r2SCAN run on hcp-Ru STGB (101̄1)[12̄10] with Y solute, preferred segregation site, areal solute density 1/0.66 nm⁻² finished: shortest Y-Ru distance from the solute = 2.69 Å, Bader charge of the Y solute = 1.50 e, Voronoi volume of the Y solute = 15.6 Å³